First-principles data

| Compound | Symmetry | Functional | Average Bader volume of Ba [Å3] | Average Bader volume of Cu [Å3] | Average Bader volume of Ga [Å3] |
|---|---|---|---|---|---|
| Ga2Cu2Ba3 | C2/m, #12 | DFT (r2SCAN) | 31.4 | 25.4 | 34.7 |